Simulation summary

| Compound | Space group | System | Functional | log Dtr (or upper bound) for F in the ideal lattice from DFT-corrected MLIP MD at T = 800 K [cm²/s] | Base-10 logarithm of the partial ionic conductivity of fluorine at 800 K with no defects introduced (value or upper bound) [log₁₀ of S/cm] | Arrhenius activation energy of fluorine diffusivity in the pristine bulk crystal from MD simulations using a DFT-corrected machine-learning potential [eV] |
|---|---|---|---|---|---|---|
| Pb3TaF11 | #63 | element: F, temperature: 800, vacancies: 0 | PET-MAD corrected by r2SCAN+rVV10, by classical dynamics | -5.54 | -0.58 | 0.35 |